cubic LiCl (100) with a cubic YNi2 (111) overlayer, lattice match 2; r²SCAN+rVV10 (remark: this method failed a lab check: work of separation); separation work: 0.583 J/m2
tetragonal PbTiO3 (100) with an orthorhombic SrSnO3 (010) overlayer; r²SCAN+rVV10; separation work: 2.95 J/m2; smallest cross-interface atomic separation: 1.93 Å; interfacial dipole energy: -2.21 eV
cubic TiNiSn (110) with a cubic SrF2 (110) overlayer; r²SCAN+rVV10; separation work: 1.12 J/m2; smallest cross-interface atomic separation: 1.96 Å; interfacial dipole energy: -1.78 eV
rhombohedral Ga2O3 (0001) with a rhombohedral PtCoO2 (0001) overlayer; r²SCAN+rVV10 (remark: this method failed a lab check: work of separation); separation work: 3.01 J/m2
tetragonal ZrO2 (001) with a tetragonal BaTiO3 (100) overlayer; r²SCAN+rVV10; separation work: 1.51 J/m2; smallest cross-interface atomic separation: 1.92 Å
tetragonal Cu2WS4 (001) with an orthorhombic MoO3 (100) overlayer; r²SCAN+rVV10; separation work: 0.314 J/m2; smallest cross-interface atomic separation: 3.25 Å; interfacial dipole energy: 1.01 eV
trigonal ZrSe2 (0001) with a GaSe (0001) (P-6m2) overlayer; r²SCAN+rVV10; separation work: 0.295 J/m2; smallest cross-interface atomic separation: 3.80 Å; interfacial dipole energy: -0.119 eV
cubic BN (100) with a cubic HfRu (100) overlayer, lattice match 2; r²SCAN+rVV10 (remark: this method failed a lab check: work of separation); separation work: 4.77 J/m2
orthorhombic Ru2Si (100) with a cubic Pt (111) overlayer; r²SCAN+rVV10; separation work: 4.50 J/m2; smallest cross-interface atomic separation: 2.32 Å; work function difference (Pt minus Ru2Si): 1.01 eV
orthorhombic ZrSi2 (010) with a cubic Cu (100) overlayer; r²SCAN+rVV10; separation work: 4.25 J/m2; smallest cross-interface atomic separation: 2.37 Å; work function difference (Cu minus ZrSi2): 0.420 eV
cubic CdTe (100) with a cubic KBr (100) overlayer; r²SCAN+rVV10; separation work: 0.313 J/m2; smallest cross-interface atomic separation: 2.99 Å; interfacial dipole energy: -1.19 eV
cubic AlP (110) with a tetragonal SnO2 (110) overlayer; r²SCAN+rVV10; separation work: 1.75 J/m2; smallest cross-interface atomic separation: 1.69 Å; interfacial dipole energy: 1.01 eV
orthorhombic Al4CO4 (010) with a cubic PbS (100) overlayer; r²SCAN+rVV10; separation work: 0.534 J/m2; smallest cross-interface atomic separation: 2.28 Å; interfacial dipole energy: -0.519 eV
orthorhombic MoO3 (100) with a TiO2 (112) (I4_1/amd) overlayer; r²SCAN+rVV10; separation work: 0.534 J/m2; smallest cross-interface atomic separation: 2.30 Å; interfacial dipole energy: 1.11 eV
orthorhombic GeSe (100) with a cubic BaS (100) overlayer; r²SCAN+rVV10; separation work: 0.554 J/m2; smallest cross-interface atomic separation: 2.58 Å; interfacial dipole energy: -1.03 eV
SiC (110) (F-43m) with a cubic CaF2 (110) overlayer; r²SCAN+rVV10; separation work: 1.17 J/m2; smallest cross-interface atomic separation: 1.70 Å; interfacial dipole energy: -3.17 eV
Ag(111) on MgCO3(10−14) (calcite structure); r²SCAN+rVV10 (remark: this method failed a lab check: a work of adhesion's change between two substrates); ideal work of separation (W_sep): 0.430 J/m2; min(W_sep, 2γ_metal): 0.431 J/m2; wetting angle θ: 131 deg
hexagonal CuI (10-10) with a cubic MgO (100) overlayer; r²SCAN+rVV10; separation work: 0.237 J/m2; smallest cross-interface atomic separation: 2.00 Å; interfacial dipole energy: -0.426 eV
hexagonal GaN (10-10) with a cubic Pt (100) overlayer; r²SCAN+rVV10 (remark: this method failed a lab check: work of separation); separation work: 2.95 J/m2
cubic GaP (110) with a cubic PbS (100) overlayer; r²SCAN+rVV10; separation work: 0.444 J/m2; smallest cross-interface atomic separation: 2.33 Å; interfacial dipole energy: -0.690 eV
cubic GaAs (110) with an orthorhombic PrScO3 (100) overlayer; r²SCAN+rVV10; separation work: 1.40 J/m2; smallest cross-interface atomic separation: 1.91 Å; interfacial dipole energy: -1.32 eV
tetragonal SrAu2O4 (110) with an orthorhombic SrCO3 (100) overlayer, lattice match 2; r²SCAN+rVV10; separation work: 1.11 J/m2; smallest cross-interface atomic separation: 2.03 Å; interfacial dipole energy: -1.08 eV
cubic GaSb (111)B with a cubic Ag (111) overlayer, lattice match 2; r²SCAN+rVV10 (remark: this method failed a lab check: work of separation); separation work: 1.23 J/m2
orthorhombic perovskite-type CaSnO3 (001)–Ag (111) interface; r²SCAN+rVV10 (remark: this method failed a lab check: a work of adhesion's change between two substrates); ideal work of separation (W_sep): 1.00 J/m2; min(W_sep, 2γ_metal): 1.00 J/m2; wetting angle θ: 101 deg
cubic NaCl (100) with a trigonal HfTe2 (0001) overlayer; r²SCAN+rVV10 (remark: this method failed a lab check: work of separation); separation work: 0.207 J/m2
hexagonal MoS2 (0001) with a monoclinic In2Ge2O7 (110) overlayer; r²SCAN+rVV10; separation work: 0.307 J/m2; smallest cross-interface atomic separation: 2.84 Å; interfacial dipole energy: 0.264 eV
P63/mmc BN(0001) on Fm-3m GeTe(111), fit 2; r²SCAN+rVV10; separation work: 0.268 J/m2; smallest cross-interface atomic separation: 3.36 Å; interfacial dipole energy: -0.199 eV
Fm-3m RbF(100) on R-3m RbYS2(11-20), fit 2; r²SCAN+rVV10; separation work: 0.482 J/m2; smallest cross-interface atomic separation: 2.21 Å; interfacial dipole energy: -1.92 eV
orthorhombic GdAlO3 (001) with a rhombohedral PrAlO3 (11-20) overlayer; r²SCAN+rVV10; separation work: 4.16 J/m2; smallest cross-interface atomic separation: 1.87 Å; interfacial dipole energy: 0.122 eV
hexagonal Ti2AlC (0001) with a monoclinic CuAl (10-1) overlayer; r²SCAN+rVV10; separation work: 3.78 J/m2; smallest cross-interface atomic separation: 2.53 Å; work function difference (CuAl minus Ti2AlC): -0.296 eV
cubic BaS (100) with a tetragonal MoSi2 (001) overlayer, lattice match 2; r²SCAN+rVV10 (remark: this method failed a lab check: work of separation); separation work: 0.714 J/m2
cubic AlAs (100) with a cubic LiF (100) overlayer; r²SCAN+rVV10; separation work: 0.562 J/m2; smallest cross-interface atomic separation: 1.86 Å; interfacial dipole energy: -2.69 eV